crystal & system & theory & remark & ΔSBH for electrons (doped − undoped) [eV] \\
\hline
Mg impurity on the Ga site at the interface between TiN(111) and GaN(10$\bar{1}$0) & 3.03×10¹⁴/cm² & DFT-r2SCAN & a lone dopant may differ; an idealized interface; this method failed its lab check on Si and Ge & 0.84 \\